{"formula": "Ti2W7", "sg": "P-3m1", "xc": "OFR2", "density of states within about 0.4 eV of the Fermi level [states/eV per atom]": 0.718}
{"formula": "Sn2Ge5Si", "sg": "Pm", "xc": "hybrid DFT (HSE06)", "density of states within about 0.4 eV of the Fermi level [states/eV per atom]": 0.023}
{"formula": "Zr-Mo-Rh compound Zr3MoRh2", "sg": "P4/mmm", "case": "Ti atom occupying a Zr lattice site (Ti_{Zr}) (14-fold site), 1/12 substitution", "xc": "r2SCAN-L", "density of states within about 0.4 eV of the Fermi level [states/eV per atom]": 0.700}
{"formula": "Fe2ZnAl", "sg": "I4/mmm", "case": "neutral Fe vacancy, 36-atom cell", "xc": "SCAN+rVV10", "density of states within about 0.4 eV of the Fermi level [states/eV per atom]": 0.513, "spin polarisation near the Fermi level [%]": -36.13, "net spin moment of the cell [μB]": 41.89, "largest spin moment on one atom [μB]": 2.686}
{"formula": "lithium thallium titanium chloride LiTl2TiCl6", "sg": "R-3", "case": "neutral missing Ti atom (V_{Ti}), supercell size: 40 atoms", "xc": "DFT-PBEsol", "density of states within about 0.4 eV of the Fermi level [states/eV per atom]": 0.007, "net spin moment of the cell [μB]": 0.000, "largest spin moment on one atom [μB]": 0.000}
{"formula": "manganese iron cobalt boride Mn2FeCo5B4", "sg": "Cm", "case": "neutral missing Co atom (V_{Co}) (site 2 of 5), supercell size: 36 atoms", "xc": "hybrid DFT (HSE06)", "density of states within about 0.4 eV of the Fermi level [states/eV per atom]": 0.199, "spin polarisation near the Fermi level [%]": -9.87, "net spin moment of the cell [μB]": 46.88, "largest spin moment on one atom [μB]": 3.231}
{"formula": "rhodium palladium silicide Rh2PdSi2", "sg": "P4/mbm", "case": "neutral C interstitial (C_{i}), supercell size: 30 atoms", "xc": "mBEEF", "density of states within about 0.4 eV of the Fermi level [states/eV per atom]": 0.308}
{"formula": "Fe-Pt-Pd-Ni compound Fe5PtPdNi", "sg": "Pmm2", "case": "neutral missing Pd atom (V_{Pd}), supercell size: 32 atoms", "xc": "DFT (r2SCAN)", "density of states within about 0.4 eV of the Fermi level [states/eV per atom]": 0.699, "spin polarisation near the Fermi level [%]": -63.98, "net spin moment of the cell [μB]": 65.17, "largest spin moment on one atom [μB]": 3.159}
{"formula": "CaCo2SiP", "sg": "I4mm", "case": "neutral Co-on-Si antisite (Co_{Si}), supercell size: 25 atoms", "xc": "hybrid DFT (HSE06)", "density of states within about 0.4 eV of the Fermi level [states/eV per atom]": 0.255}
{"formula": "LaW17C18", "sg": "R3m", "xc": "DFT-PBEsol", "density of states within about 0.4 eV of the Fermi level [states/eV per atom]": 0.285}
{"formula": "trivanadium tetrasulfide", "sg": "P63/m", "case": "P atom occupying a S lattice site (P_{S}) (4-fold site), 1/16 substitution", "xc": "DFT-PBEsol", "density of states within about 0.4 eV of the Fermi level [states/eV per atom]": 0.582}
{"formula": "yuanjiangite (AuSn)", "case": "Pd atom occupying a Sn lattice site (Pd_{Sn}), x_Pd = 25%", "xc": "M06-SX", "density of states within about 0.4 eV of the Fermi level [states/eV per atom]": 0.349}